First-principles data

Compound & Space group & Case & Functional & Remark & Substitution energy [eV] \\
\hline
Ti2Pt2SSe7 & P3m1 & Te substituting for Se (site 6 of 7), 1 in 21 & rev-vdW-DF2 & doubtful: it includes the strain energy of another functional's geometry & 0.63 \\
triclinic BeHg$_3$S$_4$ & P1 & Sb$_\text{Hg}$ defect (site 3 of 3), 1-in-12 replacement & DFT (PBEsol) & doubtful: it relaxed to a cell whose proportions differ from the given one's by over 8% & 1.21 \\